{"compound": "LuAlMoO6", "space_group": "P321, #150", "method": "a learned potential, on a structure that the potential relaxed and DFT didn't", "equilibrium volume V0 from ML force field relaxation only (no DFT relaxation) [Å^3/atom]": 11.01, "E_f (MLIP energy and geometry, not DFT-relaxed) [eV per atom]": -2.922, "MLP-predicted formation energy with respect to competing phases for a structure relaxed by the MLP only, without DFT [meV/atom]": 100}
{"compound": "TlPd2Te2", "space_group": "I4/mmm, #139", "method": "GGA-PBE", "total magnetic moment per atom [μB per atom]": 0.0}